{"formula": "GaN (wurtzite), Er content 8.33% of cation sites", "case": "zero stress, one Ga44Er4N48 SQS supercell, coherent switching path through the planar layered-hexagonal structure", "xc": "r2SCAN+rVV10", "remark": "4f levels left out", "volume per cation site (TS) [Å3]": 22.99, "c/a ratio at the transition state": 1.399, "calculated bandgap (at the transition state) [eV]": 1.8}
{"formula": "O-covered Ir(111) (0.25 ML, fcc sites, 2×2)", "case": "C atom (in C4H10Al; bonded to 2 H, C and Al) of reacted AlEt3 (split into C4H10Al (on Ir and O) and C2H5 (on O)), coverage 0.98 × 10¹⁴ cm⁻²", "xc": "r2SCAN+rVV10", "remark": "other products may be lower", "d_C-H [Å]": 1.10, "interatomic distance between bonded C atoms [Å]": 1.53, "d_C-Al [Å]": 1.96, "z − z(top heavy atom of the adsorbate-free surface) [Å]": 2.5}
{"formula": "bare GaN(10-10) following fluorine adsorption, 2.0 × 10¹⁴ cm⁻² F added", "case": "0.99 nm² supercell", "xc": "r2SCAN+rVV10", "ΔE_vac vs. the unmodified surface (referenced to the potential deep in the slab) [eV]": 1.21}
{"formula": "elementary step CHOH* + * → COH* + H* on Pt(111)", "xc": "r2SCAN+rVV10//rev-vdW-DF2", "remark": "not checked against measurements", "surface reaction energy ΔE, each adsorbate in its own cell [eV]": -0.78}
{"formula": "amorphous InGaZnO4", "case": "O atom (bonded to 2 In, 1 Ga and 1 Zn; 2.94 Å from the defect) at an O vacancy holding one H (charge +1; as H on metal; the missing O was bonded to 1 In, 1 Ga and 1 Zn; nearest metals Zn at 1.9 Å, Ga at 2.0 Å, In at 2.2 Å, Ga at 2.6 Å and Ga at 2.9 Å)", "xc": "r2SCAN", "remark": "such values missed their lab check; a learned potential made the glass; the sign means little, as η is near 1", "¹⁷O NMR quadrupolar coupling parameter C_Q [MHz]": 1.33, "asymmetry ηQ of the quadrupole coupling tensor": 0.92}
{"formula": "amorphous SiO2 with 4.1 OH per nm²", "case": "RuO4 adsorbed on a full inhibitor layer of trimethoxy(propyl)silane (bound by Si(nPr)(OMe)3 + H* → SiC5H13O2* + CH4O; 2.8 per nm²), less one molecule per cell,, 1.45 nm² cell", "xc": "r2SCAN+rVV10", "remark": "one patch of a glass that a learned potential made; the slab has a lower form", "minimum Ru(molecule)–O(inhibitor) distance [Å]": 3.17, "height of the precursor's Ru relative to the undisturbed layer's topmost non-H atom [Å]": -2.1, "adsorbate net charge from Bader analysis [e]": -0.06}
{"formula": "clean Mo(110) surface", "case": "reaction Ru(tmm)(CO)3 → C7H5O3Ru* + H* (by C-H scission; Ru(tmm)(CO)3 = tricarbonyl(trimethylenemethane)ruthenium) at a full inhibitor layer of acetic acid (bound by AcOH → C2H3O* + O* + ½ H2; 3.9 per nm²), surface cell area 1.54 nm²", "xc": "r2SCAN+rVV10", "remark": "an unconfirmed saddle; the inhibitors move aside, over an unknown barrier", "transition-state C–H distance (reacting atoms) [Å]": 1.54, "transition-state H–Mo distance (reacting atoms) [Å]": 1.78, "transition-state C–Mo distance (reacting atoms) [Å]": 2.22}
{"formula": "otherwise clean silicon(001)-2×1, strained by +3.0% in-plane", "case": "reaction SiH2* → SiH* + H* (decomposition of an adsorbed fragment; the group's H moves to a surface Si atom that is bonded to its site) bridging neighbouring atoms of two dimers in one row (Si and Si), 2.51 nm² supercell", "xc": "transition-state theory on RPBE//r2SCAN+rVV10", "remark": "r2SCAN+rVV10 missed its lab check on barriers; a bare dimer is flat rather than buckled in some state; a state with two lone dangling bonds may have a lower, spin-polarized form; on this stretched face a flat dimer may be lower; the reference surface isn't in its lowest form", "log10 k (s⁻¹) for barrier crossing from the initial state of the path, 400 °C": 8.6, "log10 k (s⁻¹) for barrier crossing from the initial state of the path, 600 °C": 9.7, "log10 k (s⁻¹) for barrier crossing from the initial state of the path, 800 °C": 10.3, "log10 k (s⁻¹) for barrier crossing from the initial state of the path, 1000 °C": 10.8}
{"formula": "TiAl3", "sg": "I4/mmm", "case": "Cl migration by the interstitial mechanism", "xc": "RPBE on rescaled r2SCAN geometries", "remark": "not checked against measurements", "migration energy Em within the (001) plane excluding ZPE [eV]": 0.30, "ZPE-corrected (001) in-plane migration barrier (ZPE from r2SCAN) [eV]": 0.27}
{"formula": "clean W(110) surface", "case": "reaction Mo(NMe2)4 → C8H23MoN4* + H* (by C-H scission; Mo(NMe2)4 = tetrakis(dimethylamido)molybdenum) at a full inhibitor layer of acetylacetone (enol) (bound by Hacac → C5H7O2* + ½ H2; 2.7 per nm²), less one molecule per cell,, surface cell area 1.48 nm²", "xc": "r2SCAN+rVV10", "remark": "not checked against measurements", "ΔE_rxn (separated reactants → adsorbed products) [eV]": -1.85}
{"formula": "HfO2", "sg": "Pca21", "case": "Li on Hf's site, with the pure elements as reservoirs", "xc": "rev-vdW-DF2 with HSE06 band edges", "remark": "not checked against measurements", "formation energy for EF in the middle of the band gap [eV]": 5.77, "ground-state defect charge for EF − EV = Eg/2 [e]": -3}
{"formula": "a-Si3N4 surface bearing 4.3 NH2 groups and 4.3 NH groups per nm²", "case": "TiI4 adsorbed, surface cell area 1.16 nm²", "xc": "transition-state theory on rev-vdW-DF2//r2SCAN+rVV10", "remark": "not checked against measurements; one patch of a glass that a learned potential made; the slab has a lower form", "Arrhenius E_des for intact molecular desorption at 250 °C [eV]": 1.00, "log10 of the rate coefficient for molecular desorption in s⁻¹ at 150 °C": 6.0, "log10 of the rate coefficient for molecular desorption in s⁻¹ at 250 °C": 8.3, "log10 of the rate coefficient for molecular desorption in s⁻¹ at 350 °C": 9.8, "log10 of the rate coefficient for molecular desorption in s⁻¹ at 450 °C": 10.9}
{"formula": "neutral O atom interacting with a neutral Re atom in vacuum", "case": "lowest-energy spin-unrestricted solution found", "xc": "scalar-relativistic r2SCAN", "⟨S²⟩ at 1.1 Å": 0.76, "⟨S²⟩ at 1.2 Å": 0.76, "⟨S²⟩ at 1.3 Å": 0.76, "⟨S²⟩ at 1.4 Å": 0.77, "⟨S²⟩ at 1.5 Å": 0.78}
{"formula": "ionizing collision of an electron with a free IrCl4 molecule producing IrCl3 + Cl⁺ + 2e", "xc": "r2SCAN-D4//ωB97X-D3(BJ)", "remark": "not checked against measurements", "reaction threshold energy from thermochemistry at 0 K [eV]": 15.66}
{"formula": "the first transition state in the aqueous cleavage of the Si-N bond of Si(NHSiH3)2F-NHSiH3 (a cluster model of silicon nitride) by H2PO4⁻", "case": "3 further explicit waters, etchant at 1 mol/L, associative path; at this point: Si-O forms", "xc": "B3LYP-D4/C-PCM", "Si-N bond distance (bond to the leaving group) [Å]": 1.748, "magnitude of the imaginary wavenumber [cm-1]": 59, "length of the forming Si–O bond [Å]": 2.436, "angle of the bond being formed to the leaving-group bond [degrees]": 88}
{"formula": "PF3(ads) on Rh(111)", "case": "supercell area of 1.01 nm²", "xc": "optB88-vdW//rev-vdW-DF2", "average binding energy per adsorbate at 1.0 per nm², with negative meaning bound [eV]": -1.81, "average binding energy per adsorbate at 2.0 per nm², with negative meaning bound [eV]": -1.83, "average binding energy per adsorbate at 3.0 per nm², with negative meaning bound [eV]": -1.86, "average binding energy per adsorbate at 4.0 per nm², with negative meaning bound [eV]": -1.88, "average binding energy per adsorbate at 5.0 per nm², with negative meaning bound [eV]": -1.70, "average binding energy per adsorbate at 6.0 per nm², with negative meaning bound [eV]": -1.47}